Relaxed structures from a DFT study of Al on Ga's site next to Ge on Ga's site in Ga2O3 (C2/m); on the Ga site with 6 O at 1.94 to 2.07 Å and the Ga site with 4 O at 1.84 to 1.87 Å

They can include metastable forms, forms that only their symmetry keeps from distorting, and reference structures, such as a clean host or a free molecule. Many lattices were held, and may come from another functional. Learned potentials proposed many of the starting structures, and made any amorphous part.

A supercell with the defect (1 Al, 66 Ga, 1 Ge and 102 O atoms, charge +1), relaxed in r2SCAN:
170
Lattice="-3.3507 -4.5598 -11.2842 -1.3888 -12.1593 5.641 -10.8679 6.0797 -5.6454" pbc="T T T"
Ga -13.505 1.524 -15.266
O -13.052 -4.559 -13.485
O -13.034 -1.524 -13.486
O -13.041 1.522 -13.491
Ga -10.179 -3.034 -12.951
Ga -10.177 0.009 -12.952
O -9.183 -1.514 -12.659
O -9.189 -4.557 -12.623
Ga -13.42 -6.077 -12.334
Ga -13.407 -3.038 -12.33
Ga -13.396 -0.001 -12.333
O -11.511 -6.078 -11.631
O -5.412 -4.585 -11.641
O -11.503 -3.064 -11.63
O -11.509 -0.005 -11.642
O -13.585 -7.591 -10.924
O -13.582 -4.566 -10.925
O -7.444 -3.049 -10.935
O -13.562 -1.532 -10.926
O -7.493 -6.084 -10.836
Ga -11.713 -7.592 -10.251
Ga -11.67 -10.627 -10.244
Ga -5.524 -6.082 -10.23
Ga -11.71 -4.571 -10.245
Ga -5.557 -3.041 -10.238
Ga -11.675 -1.524 -10.242
Ga -11.677 1.519 -10.239
O -9.728 -7.546 -9.906
O -3.629 -6.079 -9.909
O -9.717 -4.623 -9.87
O -9.762 -1.536 -9.916
O -9.768 1.523 -9.917
Ga -8.744 -9.119 -9.597
Ge -8.77 -6.093 -9.591
Ga -8.747 -3.031 -9.612
Ga -8.78 -0.001 -9.621
O -12.026 -12.144 -9.088
O -11.987 -9.094 -9.078
O -5.909 -7.598 -9.083
O -12 -6.085 -9.072
O -5.919 -4.567 -9.078
O -11.993 -3.06 -9.085
O -5.924 -1.526 -9.079
O -12.022 -0.007 -9.083
O -12.045 3.038 -9.078
O -8.307 -12.138 -7.857
O -8.341 -6.141 -7.879
O -8.341 -9.046 -7.815
O -8.31 -3.054 -7.837
O -8.312 -0.001 -7.846
Ga -5.448 -13.678 -7.308
Ga -5.447 -10.634 -7.309
Ga -11.538 -9.099 -7.293
Ga -5.451 -7.6 -7.302
Ga -11.553 -6.094 -7.286
Ga -5.426 -4.561 -7.307
Ga -11.559 -3.046 -7.301
Ga -5.443 -1.522 -7.305
Ga -11.562 -0.002 -7.305
Ga -11.569 3.043 -7.303
O -4.457 -12.156 -7.013
O -10.566 -10.633 -7.015
O -4.449 -9.116 -7.012
O -10.507 -7.59 -7.006
O -4.44 -6.087 -7.015
O -10.557 -4.569 -7.022
O -4.442 -3.04 -7.009
O -10.568 -1.524 -7.011
O -10.575 1.524 -7.008
O -10.573 4.563 -7.009
Ga -8.666 -13.659 -6.701
Ga -8.666 -10.621 -6.697
Ga -8.673 -4.549 -6.657
Ga -2.527 -3.038 -6.688
Ga -8.663 -1.513 -6.682
Ga -8.664 1.525 -6.689
Al -8.674 -7.621 -6.644
O -6.786 -13.682 -6.003
O -6.792 -10.623 -6.008
O -12.893 -9.11 -6.005
O -6.837 -7.586 -6.049
O -12.902 -6.086 -6.004
O -6.788 -4.578 -6.019
O -6.778 -1.527 -5.996
O -6.776 1.52 -6.001
O -8.837 -12.152 -5.292
O -8.844 -9.059 -5.312
O -8.843 -6.131 -5.347
O -2.694 -4.563 -5.288
O -8.832 -3.046 -5.277
O -2.705 -1.522 -5.279
O -8.83 0 -5.283
O -8.825 3.046 -5.288
Ga -6.96 -12.16 -4.599
Ga -6.955 -9.117 -4.607
Ga -13.076 -7.601 -4.595
Ga -6.941 -6.087 -4.618
Ga -6.942 -3.036 -4.595
Ga -6.942 0.006 -4.598
Ga -6.94 3.049 -4.603
O -5.043 -15.206 -4.273
O -5.057 -12.158 -4.276
O -5.049 -9.114 -4.288
O -11.169 -7.598 -4.27
O -5.036 -6.085 -4.291
O -11.156 -4.566 -4.283
O -5.036 -3.044 -4.263
O -11.167 -1.517 -4.27
O -5.034 0 -4.258
O -11.162 1.524 -4.273
Ga -4.063 -13.676 -3.979
Ga -4.063 -10.638 -3.984
Ga -10.165 -9.115 -3.984
Ga -4.042 -7.603 -3.986
Ga -10.158 -6.086 -3.996
Ga -4.037 -4.568 -3.994
Ga -10.176 -3.039 -3.975
Ga -4.04 -1.521 -3.972
Ga -10.168 0.002 -3.979
Ga -10.153 3.036 -3.977
O -7.3 -7.595 -3.455
O -7.306 -4.568 -3.454
O -7.318 -10.633 -3.447
O -7.295 -1.517 -3.434
O -7.294 1.526 -3.44
O -3.574 -13.679 -2.209
O -3.57 -10.645 -2.217
O -9.695 -9.116 -2.209
O -3.564 -7.609 -2.214
O -9.692 -6.074 -2.217
O -3.569 -4.577 -2.217
O -9.704 -3.036 -2.2
O -3.608 -1.522 -2.174
O -3.571 1.537 -2.217
Ga -6.836 -10.64 -1.673
Ga -6.828 -7.601 -1.677
Ga -6.834 -4.566 -1.677
Ga -6.826 -1.52 -1.664
O -5.838 -12.159 -1.376
O -5.833 -9.122 -1.387
O -5.832 -6.081 -1.382
O -11.972 -4.562 -1.371
O -5.838 -3.046 -1.358
Ga -3.924 -9.128 -1.055
Ga -10.049 -7.595 -1.054
Ga -3.925 -6.095 -1.052
Ga -10.062 -4.56 -1.05
Ga -3.929 -3.076 -1.069
Ga -3.929 0.033 -1.07
Ga -3.927 -12.161 -1.05
O -2.033 -9.125 -0.362
O -8.16 -7.586 -0.365
O -2.037 -6.074 -0.359
O -8.157 -4.536 -0.354
O -2.059 -3.017 -0.359
O -4.089 -10.641 0.347
O -4.09 -7.599 0.347
O -10.209 -6.063 0.353
O -4.093 -4.55 0.354
Ga -2.201 -10.642 1.043
Ga -2.206 -7.6 1.043
Ga -2.199 -4.561 1.043
O -6.421 -9.11 1.361
O -6.406 -6.054 1.37
Ga -5.428 -10.633 1.645
Ga -5.426 -7.592 1.651
O -2.571 -12.159 2.206
O -2.558 -9.121 2.199
O -2.575 -6.073 2.201
Ga -2.097 -12.163 3.98
